hybrid DFT (HSE06) predicts that Ge2Si5C (space group P3m1) has a near-Fermi-level density of states (DOS, window half-width ≈ 0.4 eV) of 0.039 states/eV per atom.
MS1 predicts that W$_{3}$Ta$_{3}$S$_{6}$SbTe$_{5}$ (space group Cm) (far pair) has a near-Fermi-level density of states (DOS, window half-width ≈ 0.4 eV) of 0.498 states/eV per atom.